At the r2SCAN+rVV10//rev-vdW-DF2 level, HCOO on (211)-oriented iridium with a preadsorbed MeCp density of 1.6 × 10¹⁴ cm⁻² (slab area 1.82 × 10⁻¹⁴ cm² per cell) (remark: the same calculation in rev-vdW-DF2 missed its lab check on clean surfaces; the clean surface's cell may differ in width) shows a ΔE_ads relative to the clean surface (positive = weaker adsorption) of -0.01 eV. According to DFT-HSE06, As on Si's site near the interface of SiO2 on Si0.75Ge0.25(001) strained to Si (layer: amorphous SiO2, distance from interface 1: 1.2 Å, bonded atoms: 4 O) (remark: one site in one model; shallow levels aren't counted; includes a wider rearrangement of the stack; the defect moves or rebonds away from this site) has an equilibrium charge state with E_F = E_VBM of Si0.75Ge0.25 of 1 e and a q(E_F = E_CBM), Si0.75Ge0.25 of -1 e. According to HSE06 ΔSCF on r2SCAN+rVV10 geometries, an O atom (in O4Ru; bonded to Ru, and to N of the surface) of reacted RuO4 (split into O3Ru (on Ga and N) and O (on Ga)) on clean GaN(10-10) surface (θ = 1.01 nm⁻²) (remark: its lab check passed, but had no case like this; other products may be lower; less sure, as electrons probably drifted into a level that the hole pulls down) has an O 1s core-level binding energy (CLBE, from the surface's pre-adsorption vacuum level, aligned to one measured peak) of 537.45 eV. At the rev-vdW-DF2 level, CH3CH2I* → C2H5* + I* on Ru(0001) with 3.1 Me-amd per nm² (1.59 nm² cell, Me-amd: N,N'-dimethylacetamidinate) shows a breaking C-I bond distance at the TS of 2.71 angstrom, a ν‡ (magnitude of the imaginary frequency, fixed slab) of 58 cm^-1, a q_Bader(ads) at the TS of -0.25 e and a ZPE correction to E_a,fwd of -0.02 eV. According to r2SCAN+rVV10, monoclinic HfO2, space group P21/c, with Y on 6.25% and P on 6.25% of cation sites (fully relaxed, single Hf28Y2P2O64 SQS) has an ε_r^S (static, mean) of 17.0, a smallest principal component of the clamped static dielectric tensor of 14.3, a middle eigenvalue of the static dielectric tensor at fixed strain of 16.6 and a largest principal static dielectric constant at fixed strain of 20.1. At the r2SCAN+rVV10 level, the band of the C-H stretch of CH bonded to two C and three Mo (mixed with the C-H stretch of CH bonded to two C, Mo and Pt; the higher in wavenumber of 2 such; one mode per cell) at the reacting site after the step Pt(MeCp)Me3 → Pt(MeCp)Me2* + Me* on bare Mo(110) (1.1 nm² cell) (remark: not checked against measurements; other bonds also changed, which the equation doesn't show; the product may have lower forms) shows an IR band intensity per simulation cell (electric field along the surface normal) of 0.0 km/mol. According to DFT-HSE06, H interstitial close to the Si(111)/SiO2 interface (on the a-SiO2 side, 5.2 Å from interface 1, bonds to H: 1 at charge +1, 1 at charge -1) (remark: one site in one model; its rebonding leaves an atom further out short of a bond; the defect moves or rebonds away from this site) has a total spin moment in charge state +1 of 0.00 Bohr magnetons, a shortest bond length of the H atom, to H, charge state +1 of 0.743 angstrom and an intrinsic atomic orbital (IAO) partial charge of H in charge state +1 of 0.01 e. According to r2SCAN+rVV10, the band of the bend of OH bonded to Si (mixed with the Si-O stretch of OH bonded to Si; the higher in wavenumber of 2 such; one mode per cell) at the reacting site before the step O-HfCl3* + HCOOH → O-HfCl2(O2CH)* + HCl (earlier: HfCl4 binds at O-H and loses Cl as HCl) on OH-terminated α-cristobalite SiO2(101) with 4.9 single Si-OH groups per nm² (computational cell 1.6 nm² in area) (remark: not checked against measurements) has an IR band intensity per simulation cell (electric field along the surface normal) of 52 km/mol. According to RPBE on r2SCAN geometries, Ir diffusion via vacancies in hafnium diboride (HfB2) [P6/mmm, hexagonal] (substitutional on the Hf site, paired with V_Hf) (remark: not checked against measurements; may not be converged with the cell's size) has a vacancy–solute binding energy, positive for attraction of 0.55 eV. According to RPBE//rev-vdW-DF2, RhCl3* scission to RhCl2* + Cl* on Si-terminated RhSi (011) (MnP structure type, axis convention b < a < c) precovered by 8.2 I nm⁻² (slab area 1.58 × 10⁻¹⁴ cm² per cell) (remark: the saddle has no imaginary mode on a rigid slab) has a saddle-point energy with respect to the gaseous reactant of 0.35 eV and a transition-state destabilisation relative to the clean surface, both energies referenced to the gas (positive = less stable) of 3.23 eV. According to r2SCAN+rVV10, the ligand transfer F* + GaCl3 → Cl* + GaFCl2, which hands Cl to a top Ga atom (originally bonded to 3 F and 2 O) on fluorinated β-Ga2O3(010), θ(F) = 11.6 nm⁻² (periodic surface cell, 1.37 nm² in area) (remark: not checked against measurements; the surface is metastable, as it has a lower form) has an energy of the most strongly bound state found relative to the separated reactants of -2.22 eV. According to r2SCAN on HSE06 geometries, Li on Al's site next to a vacancy of N in wurtzite AlN [P63mc] (charge -2, spin 1/2, about Cs symmetry) has a N↑ − N↓ summed over all Al atoms of 0.70 electrons, a N↑ − N↓ summed over all Li atoms of 0.01 electrons and a N↑ − N↓ summed over all N atoms of 0.28 electrons. According to ωB97M-V/SMD//B3LYP-D4, F⁻ attack on Si(OH)3-OH with Si–O bond breaking in aqueous medium (microsolvated with 1 extra H2O, 1 mol·L⁻¹ etchant, associative (via adduct)) (remark: this method missed its lab check; with so few waters the separated reactants lie too high, so the etchant seems too reactive) has an electronic complexation energy (reactant complex minus separated reactants) of -62.4 kJ mol⁻¹, an E_el(TS1, Si-F formation) − E_el(separated reactants) of -46.7 kJ mol⁻¹, an electronic energy of the intermediate adduct with respect to the isolated reactants of -65.5 kJ mol⁻¹, a ΔE(TS2, Si–O cleavage + H transfer) vs. separated reactants of -6.5 kJ mol⁻¹ and a relative electronic energy of the product complex (separated reactants set to zero) of -51.4 kJ mol⁻¹. At the DD-PBE0 on HSE06 geometries level, Pt on Ti's site in rutile TiO2 [P42/mnm] (charge +2, spin 1, about C1 symmetry, nucleus: Pt with 6 O at 1.91 to 1.97 Å, part of the defect, 1.91 Å from the atom with the most spin) (remark: transition-metal guests' couplings missed their lab check; the orbital term is left out, and may be large) shows an axial hyperfine parameter b for platinum-195 (defined by A∥ = a + 2b) of 67.1 MHz. According to DFT-r2SCAN, a C-on-As substitution next to a missing B atom (CAs–VB) in c-boron monoarsenide (charge 0, C3v symmetry, local vibrational mode: the 5th highest of 5, 2-fold degenerate, in a phonon gap) (remark: another spin is lower in r2SCAN) has a fraction of the mode's kinetic energy localized on the defect's C atom of 0.32, a squared amplitude of the normalized mass-weighted eigenvector on a B atom 1.62 Å from the defect C, largest of 3 such values of 0.17, a kinetic energy fraction of the mode localized on the 2nd largest contributor of the 3 B neighbors at 1.62 Å from the defect C of 0.17 and a mode KE fraction on one B at 1.62 Å from defect C (3rd highest of 3 values) of 0.17. According to detailed balance with unit sticking on RPBE//rev-vdW-DF2, Si-terminated HfSi(210) (lattice constants b < c < a) with adsorbed SiBr3I (remark: the same calculation in rev-vdW-DF2 missed its lab check on binding energies; an adsorbate has partly split; a pose with a barely broken bond is lower; some starts fell apart, so it may be short-lived) has a log10 of the rate constant for desorption in s⁻¹ at 200 °C of 4.2, a log10 of the rate constant for desorption in s⁻¹ at 300 °C of 6.2 and a log10 of the rate constant for desorption in s⁻¹ at 400 °C of 7.6. According to rev-vdW-DF2, the decomposition of surface-bound COH to surface-bound CO and hydrogen adatom on Pt(111) (remark: not checked against measurements) has a reaction energy at infinite separation of the adsorbed species of -0.48 eV. According to HSE06 on r2SCAN geometries, an O atom (bonded to 3 In and 1 Ga; 3.32 Å from the defect) at an O vacancy holding one H (charge -1; as H on metal; the missing O was bonded to 4 In; nearest metals In at 1.7 Å, In at 1.9 Å, In at 2.6 Å, In at 2.6 Å and In at 4.0 Å) in a-In–Ga–Zn–O with cation ratio In:Ga:Zn = 10:1:1 (remark: such values missed their lab check; a learned potential made the glass; it may ionize in a larger cell; metals trap two of the electrons, and in HSE06 such forms are almost never as stable as charge +1) has a ¹⁷O NMR quadrupolar coupling parameter C_Q of 1.59 MHz. According to DFT-r2SCAN, Mn diffusion along the Σ9 (111)/(-1-15)[1-10] asymmetric tilt grain boundary in fcc Cu (remark: this method missed its lab check; metastable, as the host can rebuild around the defect) has a solute segregation energy from the preferred site in bulk copper (negative for binding) of -0.26 eV. According to HSE06 on r2SCAN geometries, an O atom (neighbours Ga at 1.80 Å (which has 4 O), Ga at 1.95 Å (5 O), Ga at 2.12 Å (4 O); 2.65 Å from the defect) at an O vacancy holding one H (charge 0; as H on metal; the missing O was bonded to 1 In and 2 Ga; nearest metals Ga at 1.8 Å, Ga at 2.2 Å, In at 2.2 Å, Ga at 2.9 Å and Ga at 3.3 Å) in non-crystalline In-Ga oxide of metal composition In:Ga = 1:5 (remark: a learned potential made the glass; it may ionize in a larger cell; this form is never the stable one in HSE06) has a s-channel spin population in the atom's projector augmented-wave sphere of 0.004 electrons and a p contribution to the atom's net spin in its projector augmented-wave (PAW) sphere of 0.035 electrons. At the HSE06 ΔSCF level, an O atom (bonded to 1 H at 0.97 Å and 2 In at 2.10 to 2.22 Å; bonded to the added H; 3.0 Å into the amorphous In2O3 from the interface) at Al on In's site with added H (charge +1; 3.5 Å into the amorphous In2O3 from the interface) in a stack of all-amorphous HfO2-on-In2O3 stack (remark: atoms' shifts narrowly missed their lab check; one small model of the interface; includes a wider rearrangement of the stack) shows a defect-induced shift in the O 1s binding energy of the same atom of 2.09 eV. At the transition-state theory on RPBE level, an isolated Ti adatom at the A step of stepped Co(0001) (square microfacet) (remark: the same calculation in r2SCAN+rVV10 missed its lab check on barriers; the prefactor is assumed, and may be tenfold off) shows a k_ex,down per path (T = 25 °C) of 1.2e+07 s⁻¹, a k_ex,down per path (T = 100 °C) of 1.4e+08 s⁻¹, a k_ex,down per path (T = 250 °C) of 2.4e+09 s⁻¹ and a k_ex,down per path (T = 400 °C) of 1.1e+10 s⁻¹. At the rev-vdW-DF2 level, an ordered monolayer of the alcohol C10H5F17O (R-OH → RO* + H*, R = 1H,1H,2H,2H-perfluorodecyl, H* on a surface anion) on bare rutile SnO2(110) (2.33 molecules per nm², 1 per cell) (remark: this kind of calculation missed its lab check; sensitive to the slab's thickness; such changes were mostly too negative) shows a coating-induced vacuum level shift without band bending of -0.28 eV. According to HSE06 on r2SCAN geometries, an O atom (neighbours Zn at 1.94 Å (which has 4 O), Zn at 2.06 Å (4 O), Zn at 2.07 Å (4 O), In at 2.19 Å (5 O); 1.76 Å from the defect) at an O vacancy holding one H (charge +1; as H on metal; the missing O was bonded to 2 In and 2 Zn; nearest metals Zn at 1.9 Å, In at 2.0 Å, Zn at 2.3 Å, In at 2.4 Å and Zn at 3.3 Å) in amorphous In-Zn oxide (In:Zn = 1:2) (remark: such values missed their lab check; a learned potential made the glass; the sign means little, as η is near 1) has a ¹⁷O NMR quadrupolar coupling parameter C_Q of 2.41 MHz and an EFG asymmetry parameter η of 0.87. At the PBE0-D3(BJ)/SMD//B3LYP-D4 level, the aqueous reaction CH3C(O)OOH + H16GeOSi9 (SMILES [OH][Ge]12[SiH2][SiH]3[SiH2][SiH]([SiH2][SiH]([SiH2]3)[SiH2]1)[SiH2]2) → CH3COOH + H16GeO2Si9 (SMILES [OH][Ge]12[O][SiH2][SiH]3[SiH2][SiH]([SiH2][SiH]([SiH2]3)[SiH2]1)[SiH2]2) (1 M undissociated species in pure water, implicit solvent only) (remark: checked against only a few measurements) shows a Gibbs free energy of reaction at 25 °C of -401.2 kJ mol⁻¹. According to r2SCAN-D4/SMD//B3LYP-D4, OH⁻ attack on the Si-O bond of Si(OH)3-OH in water (microsolvated with 1 extra H2O, 1 mol·L⁻¹ etchant, associative (via adduct)) (remark: this method missed its lab check; with so few waters the separated reactants lie too high, so the etchant seems too reactive) has a ΔG of the reactant complex vs. separated reactants (25 °C) of -31.7 kJ mol⁻¹, a free energy of TS1 (Si–O formation with H transfer) relative to the isolated reactants at 25 °C of 17.4 kJ mol⁻¹, a free energy ΔG of the reaction intermediate referenced to infinitely separated reactants (adduct, 25 °C) of -12.8 kJ mol⁻¹, a Gibbs free energy ΔG at 25 °C of the second transition state, in which the Si–O bond breaks and H is transferred, referenced to infinitely separated reactants of 17.1 kJ mol⁻¹ and a ΔG(separated reactants → product complex) at 25 °C of -30.6 kJ mol⁻¹. According to DFT-PBEsol, the ledge along [1-11] on the (110)-oriented surface of tungsten silicide (WSi2) (C11b phase, 13.7 Å terraces on the (4 3 -1) vicinal, unreconstructed step one layer high, edge termination lowest in energy in PBEsol at mid μ, least-coordinated Si is 5-fold coordinated, stoichiometric) has a reduction in step energy per period due to relaxation of 92 meV, a number of extra broken bonds per step period relative to the terraces (3.13 Å cutoff) of 4, a period along the step edge of 4.52 angstrom and a h_step of 2.27 angstrom. According to DFT-r2SCAN, an O atom (bonded to 2 In and 2 Ga; 3.63 Å from the defect) at an O vacancy (charge +2; the missing O was bonded to 2 In, 1 Ga and 1 Zn; nearest metals In at 2.3 Å, In at 2.5 Å, Ga at 2.5 Å, Zn at 2.5 Å and In at 3.3 Å) in amorphous In-Ga-Zn oxide (In:Ga:Zn = 1:2:1) (remark: not checked against measurements; a learned potential made the glass; without the cell's charged background, about 0.2 eV higher per unit of positive charge; with the core hole its sign may differ) has an O 1s binding energy shift without final-state effects, relative to the O average in the defect-free film of 0.19 eV and an O 1s binding energy shift in the initial-state approximation, relative to the same atom without the defect of 0.06 eV. According to DFT-r2SCAN, Rh diffusion via vacancies in titanium monosilicide (TiSi) [Pnma, orthorhombic] (substituting for Si, with an Si vacancy partner, cell setting b < c < a) has a Bader atomic charge of rhodium in the transition-state configuration of -1.23 e, a local magnetic moment on Rh in the transition state of 0.01 Bohr magnetons, a V_rel (saddle point) of 0.2 Å^3, a shortest Rh–Si separation in the transition-state geometry of 2.38 angstrom and a shortest Rh–Ti separation in the transition-state geometry of 2.46 angstrom. At the transition-state theory on RPBE level, an isolated Zr adatom at the A step of stepped Ni(111) (square microfacet) (remark: the same calculation in r2SCAN+rVV10 missed its lab check on barriers; the prefactor is assumed, and may be tenfold off) shows a k_ex,down per path (T = 25 °C) of 8.8e+09 s⁻¹, a k_ex,down per path (T = 100 °C) of 2.7e+10 s⁻¹ and a k_ex,down per path (T = 250 °C) of 9.3e+10 s⁻¹. According to LC-ωPBE-D3(BJ)/SMD//B3LYP-D4, OH⁻ attack on a GaCl2(H2O)-OGa(OH)2(H2O) cluster representing Ga2O3 with Ga–O bond rupture in aqueous medium (hydrolysis in 1 M etchant with 3 extra explicit solvent waters) (remark: this method missed its lab check; the change with temperature is unreliable; the metal has fewer neighbors than in many solids, so may react far more easily than its film; the metal may hold too few waters; ωB97M-V's barriers on metals are below measured ones; forms with a further bridge, which can be much lower, were left out) has a log10 of the Eyring rate constant per bond (s⁻¹) at 80 °C and 1 M etchant of 8.0. According to r2SCAN + transition-state theory, interstitial hydrogen in amorphous indium gallium zinc oxide (In:Ga:Zn = 4:1:1) (174-atom supercell, sample 1) (remark: a learned potential made the glass; not checked against measurements) has a ratio of proton to deuteron diffusivity at 100 °C of 1.7, a ratio of proton to deuteron diffusivity at 200 °C of 1.5, a ratio of proton to deuteron diffusivity at 300 °C of 1.4 and a ratio of proton to deuteron diffusivity at 400 °C of 1.4.